Calculated properties

formula, space group, case, method, remark, result, experiment
Pb3STe2(10-10) surface, P-3m1, slab thickness = 11.7 Å, PBE, -, CBM depth below vacuum 4.15 eV, -
GeSi2O6, C2/c, -, rigid-ion Morse (force field), -, volume per atom 11.0 A^3/atom, -
InGaAlSb3, Cm, "neutral vacant Sb site (next to 1 Al, 1 Ga and 2 In), 36-site supercell, all Δμ = 0 relative to the elemental phases", LDA, doubtful: it includes the strain energy of another functional's geometry, defect formation energy 2.80 eV, -
K2NiF4-type Ba2RuO4(001) surface, I4/mmm, slab thickness = 13.6 Å, PBE, -, total magnetic moment per atom 0.24 μ_B/atom, -
Al2Si2O7(001) surface, C2/c, slab thickness = 13.2 Å, MACE-MPA-0 (machine-learned potential), -, γ_surf 1.35 J/m2, -
CaC2-type LaC2(001) surface, -, slab thickness = 16.3 Å, LDA, doubtful: it includes the strain energy of another functional's geometry, γ_surf 1.09 J/m2, -
WHfO4, Pmmm, -, r2SCAN, -, theoretical density 9.914 g cm⁻³; average nearest-neighbour interatomic distance 2.028 Å; cell length a 3.052 Å; b-axis lattice constant 6.829 Å; c-axis length 6.852 Å; average distance from Hf to its 6 nearest neighbors 2.056 Å, -
CoCu2(0001) surface, P-3m1, slab thickness = 6.3 Å, WC, -, D(E) averaged from about 0.2 eV below to about 0.2 eV above E_F 1.127 states/eV per atom; electron spin polarization in an energy window around E_F -67.12 %; max. atomic spin moment m_s 1.609 μ_B, -
LuNaSSe(100) surface, I41md, slab thickness = 11.2 Å, vdW-DF-cx, -, CBM depth below vacuum 2.87 eV, -
1T-TiS2, P-3m1, "P substituting for S, under +1.5% of biaxial strain in the (0001) plane, 1 in 18", PBE+D3(BJ), -, energy of substitution 2.00 eV, -
AlTaO4(110) surface, I41md, slab thickness = 9.2 Å, HSE06@PBE, -, ionisation energy 9.20 eV, -
Y2AlIn5, I4/mmm, -, optB88-vdW, doubtful: it includes the strain energy of another functional's geometry, enthalpy of mixing ΔH_mix from the Pm-3m end members YAl3 and YIn3 27.54 meV/atom, -
VW2Si6(001) surface, Immm, slab thickness = 9.5 Å, PBEsol, -, γ_surf 3.04 J/m2, -
low cristobalite (SiO2), -, "(001) surface plane, slab thickness = 8.9 Å", PBE, -, CBM depth below vacuum 4.51 eV, SiO2 (amorphous): electron affinity 0.9 eV (298 K)
Ga4AlAs5, R3m, "neutral Al on the Ga site (site 3 of 4), 40-atom simulation cell", PBEsol0, -, calculated maximum bandgap in the neighbourhood of the Fermi energy 2.092 eV; calculated energy separation between the highest filled and lowest empty states 2.092 eV, "Al0.2Ga0.8As (alloy, F-43m): band gap 1.76 eV (film, low temperature, -400 mV bias, photocurrent onset)"
K2TaNbO6, Fm-3m, "neutral Ta vacancy, 40-atom cell", r2SCAN, -, total magnetization of the cell 4.996 μ_B; max. atomic spin moment m_s 0.521 μ_B, -
InBiSb4Se6Te3, -, two-dimensional (2D) nanosheet, PBEsol, -, enthalpy of mixing from the two-dimensional end members Bi2Sb4Se6Te3 and In2Sb4Se6Te3 of the same structure type 2.130 meV/atom, -
Ir, -, "(111) film, about 11 Å thick, with Pd for the outermost Ir", PW91, -, calculated energy band gap 0.00 eV, -
KAlMo2O8, P-3m1, -, PBE, -, volume per atom 16.6 A^3/atom, -
LaSbTe(100) surface, P4/nmm, slab thickness = 6.6 Å, PBE, -, workfunction 4.26 eV, -
HfSn2GeO8, P2/m, -, MACE-MPA-0 (machine-learned potential), -, volume per atom 11.9 A^3/atom, -
Zr4PtPd3Si4, Pm, "vanadium substituting for Zr (site 2 of 4), 1/8 substitution", AM05, "doubtful: the moment doesn't fit the electron count, so bands are partly filled on this k-mesh", total magnetization of the cell 0.763 μ_B; max. atomic spin moment m_s 0.795 μ_B, -
ZrRuNiSi2(100) surface, I-4m2, slab thickness = 7.7 Å, PBE, -, D(E) averaged from about 0.2 eV below to about 0.2 eV above E_F 0.763 states/eV per atom, -
GaAl4P3As2(100) surface, Imm2, slab thickness = 5.9 Å, HSE06@PBE, -, ionisation energy 5.92 eV, -
Pt6Li6Zn2SnGe, Fmm2, -, PBE, -, D(E) averaged from about 0.4 eV below to about 0.4 eV above E_F 0.393 states/eV per atom, -
Ti2CO2, I-4m2, "two-dimensional (2D) nanosheet, 2-layer slab", PBE+D3(BJ), -, ionisation energy 6.74 eV, -
MgCdZn2O4, Pm, -, PBEsol, -, cell length a 5.348 Å; b-axis lattice constant 3.311 Å; c-axis length 5.793 Å, -
YCo2Ge2, I4/mmm, "Si substituting for Ge, 1/10 substitution", PBEsol, -, D(E) averaged from about 0.4 eV below to about 0.4 eV above E_F 0.670 states/eV per atom, -
BSb, F-43m, -, PBEsol, -, Hill-averaged shear modulus G_H 86.97 GPa; polycrystalline Young's modulus (Hill) 204.8 GPa; C11 193.6 GPa; C12 61.99 GPa; C44 104.8 GPa; Poisson's ratio (Voigt–Reuss–Hill average) 0.177, -
TlAlPAs, R3m, "Ti substituting for Tl (next to 1 As and 3 P), 1/8 substitution", r2SCAN, -, total magnetization of the cell 0.934 μ_B; max. atomic spin moment m_s 0.641 μ_B, -
Pt5HgP, P4/mmm, "Au substituting for Pt (12-fold site), 1/20 substitution", PBEsol, -, energy of substitution 0.01 eV, -
rock salt YAs(001) surface, Fm-3m, slab thickness = 11.5 Å, PBEsol, -, workfunction 4.05 eV, -